Computed values

V2CrC2 (space group Cmcm)
functional: r²SCAN
maximum on-site magnetic moment: 0.61 Bohr magnetons
saturation magnetic polarisation J_s: 0.00 T
spin polarization ratio at the Fermi energy (absolute value): 0.0 %
energy of the lowest non-ferromagnetic order relative to the ferromagnetic state: -6 meV per magnetic atom

K₆Ni₅Mn₆O₂₃ (space group P1)
functional: r2SCAN+U
remark: the magnetic order is undecided
maximum on-site magnetic moment: 2.64 Bohr magnetons
saturation magnetic polarisation J_s: 0.32 T

LiNiMnO4 (space group Imma)
functional: r2SCAN+U
maximum on-site magnetic moment: 1.64 Bohr magnetons
saturation magnetic polarisation J_s: 0.00 T
energy of the lowest non-ferromagnetic order relative to the ferromagnetic state: -38 meV per magnetic atom

Li₃V₂O₅ (space group C2/m)
functional: r²SCAN
maximum on-site magnetic moment: 1.30 Bohr magnetons
saturation magnetic polarisation J_s: 0.00 T
energy of the lowest non-ferromagnetic order relative to the ferromagnetic state: -28 meV per magnetic atom

RbLaRu2O7 (space group P4/mmm)
functional: r²SCAN
maximum on-site magnetic moment: 1.20 Bohr magnetons
saturation magnetic polarisation J_s: 0.00 T
energy of the lowest non-ferromagnetic order relative to the ferromagnetic state: -53 meV per magnetic atom

Cs₅GdS₄ (space group P-42₁c)
functional: PBE
maximum on-site magnetic moment: 6.91 Bohr magnetons
saturation magnetic polarisation J_s: 0.16 T
energy of the lowest non-ferromagnetic order relative to the ferromagnetic state: 0.0 meV per magnetic atom

K₂AgMnBr₆ (space group P2₁/c)
functional: r2SCAN+U
maximum on-site magnetic moment: 4.32 Bohr magnetons
saturation magnetic polarisation J_s: 0.16 T
spin polarization ratio at the Fermi energy (absolute value): 100 %
energy of the lowest non-ferromagnetic order relative to the ferromagnetic state: 62.9 meV per magnetic atom

AgRhO₃ (space group Im-3)
functional: PBE
maximum on-site magnetic moment: 0.24 Bohr magnetons
saturation magnetic polarisation J_s: 0.10 T
spin polarization ratio at the Fermi energy (absolute value): 75 %
energy of the lowest non-ferromagnetic order relative to the ferromagnetic state: 5 meV per magnetic atom